DFT results

1. L10 TiAl(110) surface, film thickness 12.0 Å: EAM (force field) surface energy 1.2 J/m2
2. Cs2TiPCl (P-6m2), (11-20) surface, 8.5 Å film: WC (remark: doubtful: it includes the strain energy of another functional's geometry) surface energy -0.1 J/m2
3. Sr2ZrTiO6(100) surface (I4/m, tetragonal), film thickness 8.5 Å: PBE surface energy 1.0 J/m2
4. LiPd2Sb(110) surface (Fm-3m, cubic), film thickness 9.0 Å: PBE surface energy 0.7 J/m2
5. δ-Ni2Al3(10-10) surface, film thickness 3.5 Å: PBEsol (remark: doubtful: it includes the strain energy of another functional's geometry) surface energy 2.4 J/m2
6. PdTe2(001) surface (Pa-3, cubic), film thickness 13.3 Å: PET-OMat-S (machine-learned potential) surface energy 0.2 J/m2
7. Ti2NbCN2 (Imm2), (010) surface, 4.3 Å film: r²SCAN surface energy 1.6 J/m2
8. Hf2ZrCN2(10-10) surface (P-3m1, trigonal), film thickness 11.2 Å: SevenNet-l3i5 (machine-learned potential) surface energy 2.6 J/m2
9. AgTlTe (Pnma), (010) surface, 9.7 Å film: r²SCAN surface energy 0.3 J/m2
10. WC-type WN(11-20) surface, film thickness 5.7 Å: SevenNet-l3i5 (machine-learned potential) surface energy 1.6 J/m2
11. orthorhombic LaRhO3(100) surface, film thickness 5.7 Å: PET-MAD-S 1.6 (machine-learned potential) surface energy 1.4 J/m2
12. Na3ScCl6(010) surface (P21/c, monoclinic), film thickness 7.2 Å: MACE-MPA-0 (machine-learned potential) surface energy 0.2 J/m2
13. PdNi(11-20) surface (R-3m, rhombohedral), film thickness 6.7 Å: MACE-MPA-0 (machine-learned potential) surface energy 1.7 J/m2
14. InGaPAs(11-20) surface (P3m1, trigonal), film thickness 4.1 Å: PET-OMAD-S (machine-learned potential) surface energy 0.5 J/m2
15. Li4Ag2PbBi(11-20) surface (R3m, rhombohedral), film thickness 9.4 Å: PET-OMAD-S (machine-learned potential) surface energy 0.5 J/m2
16. wurtzite MgO(10-10) surface (P63mc, hexagonal), film thickness 8.6 Å: LDA (remark: doubtful: it includes the strain energy of another functional's geometry) surface energy 1.5 J/m2; vs lab value: MgO (Fm-3m): surface energy 1.2 J/m² (experimental)